tetragonal Cs2AuBr7 (I4/mmm), Br(i)⁰, pure-element reservoirs, 30-atom supercell by GGA-PBEsol (remark: doubtful: the cell, or its vacuum, may be too small for this result) => formation energy 0.86 eV
trigonal Ru7Co5 (P3m1), Fe(Ru) (site 5 of 7), 4.76% Fe doping by r²SCAN (remark: not the ground state) => lattice constant a 2.645 Å, lattice constant c 24.77 Å, mean distance from the doped site to its 12 nearest neighbours 2.609 Å, change in volume per atom -0.420 %
orthorhombic ordered Al0.6In0.4P0.4Sb0.6 (Imm2) by r²SCAN => mean distance from Al to its 4 nearest neighbours 2.570 Å
Mn4AlGa3Ge4 (I4mm) by SOGGA => theoretical band gap 0.00 eV
(11-20) rhombohedral MgPbF6 surface (R-3), 13.3-Å-thick slab by LDA (remark: doubtful: it includes the strain energy of another functional's geometry) => surface energy 0.77 J/m2
orthorhombic CaAuIn (Pnma) by v2-sregTM => density of states within about 0.4 eV of the Fermi level 0.452 states/eV per atom
(010) monoclinic Rb2SnZn2Te4 surface (C2/m), 6.7-Å-thick slab by GGA-PBEsol => ionization potential 3.19 eV
Au2AgZn (R-3m), (11-20) surface, 4.3 Å film by r²SCAN => mean distance to the nearest neighbour 2.668 Å, distance between the film's outermost nuclei 2.921 Å, shortest distance between two atoms 2.603 Å
NaLiZnSe2 (C2/m), (110) surface, 15.2 Å film by GGA-PBEsol => ionization potential 5.10 eV
rhombohedral Cu2MoBr6 (R-3), 2D form, 2 monolayers by TM => density of states within about 0.2 eV of the Fermi level 0.586 states/eV per atom, spin polarisation near the Fermi level 97.44 %, largest spin moment on one atom 1.962 μB
(110) tetragonal ScFeAl2 surface (P4/mmm), 8.3-Å-thick slab by HSE => theoretical band gap 0.00 eV
tetragonal tribarium silicate (Ba3SiO5) (I4/mcm), Mo(Si), 1/4 substitution by r²SCAN+D3(BJ)-ATM => substitution energy 5.58 eV
tetragonal Ca2PtAuN (P4/mmm), S(N), 1/8 substitution by GGA-PBEsol => substitution energy 0.08 eV
(11-20) hexagonal MgTi4InN2 surface (P-6m2), 7.6-Å-thick slab by HISS => density of states within about 0.2 eV of the Fermi level 0.452 states/eV per atom
orthorhombic Hf3Pt2PdZnIn2 (Amm2) by GGA-PBEsol => bulk modulus 157 GPa
BaScAu (P4/nmm), (100) surface, 7.2 Å film by r²SCAN+D3(BJ)-ATM => work function 2.55 eV
NbPtCu2Ni2 (Imm2) by r²SCAN => volume 12.5 Å³/atom
(110) triclinic Sc8Hf2Zr surface (P-1), 8.6-Å-thick slab by GGA-PBEsol => surface energy 1.60 J/m2
(010) monoclinic ordered Mg0.25Cd0.5Zn0.25O surface (C2/m), 6.3-Å-thick slab by HSE => ionization potential 5.56 eV
Pt4SSe6Te (P1), N substituting for S, 1 in 4 by r²SCAN+rVV10 => lattice constant a 3.736 Å, lattice constant b 6.464 Å, lattice constant c 11.11 Å, mean distance from the doped site to its 3 nearest neighbours 2.192 Å, change in volume per atom -1.218 %
monoclinic iron difluoride (FeF2) (C2/m), (100) facet, 7.7-Å-thick slab by HSE (remark: not the ground state; doubtful) => theoretical band gap 2.87 eV
monoclinic K3ScH2F4 (C2/m) by DD-RSH-CAM => theoretical band gap 8.26 eV
orthorhombic ordered In0.2Al0.8As0.8Sb0.2 (Imm2) by r²SCAN => electron effective mass 0.19 m_e
tetragonal platinum monosilicide (PtSi) (I4/mcm), (110) facet, 11.6-Å-thick slab by AM05 (remark: doubtful: it includes the strain energy of another functional's geometry) => surface energy 0.99 J/m2
Pt3PdSe8, 2D form by HSE => theoretical widest gap near the Fermi level 1.418 eV, theoretical gap between filled and empty levels 1.418 eV
Sr3Ca2Sb3 (P63/mcm), Ba substituting for Ca, 1 in 8 by HSE => density of states within about 0.4 eV of the Fermi level 0.239 states/eV per atom
trigonal Hf3S2SeTe3 (P31m), 2D form, 1 ML by rVV10 => formation energy -1.04 eV/atom
monoclinic Cs2NH5 (Cm) by HSE => volume 21.4 Å³/atom
Ti2NbB4 (Immm) by v2-sregTM => density of states within about 0.2 eV of the Fermi level 0.302 states/eV per atom
cubic perovskite cesium cadmium trichloride, V(Cs)⁰, calculated in a cell of 35 atoms by r²SCAN (remark: doubtful) => net spin moment of the cell 0.352 μB, largest spin moment on one atom 0.016 μB
stannite-type CuMn2InSe4, Ag(Mn), 1/8 substitution by rev-vdW-DF2 => net spin moment of the cell 4 μB, largest spin moment on one atom 4.074 μB
Pd2AuSn4 (R-3m), neutral Sn-on-Au antisite, 28-atom cell, from the pure elements by r²SCAN => formation energy 0.66 eV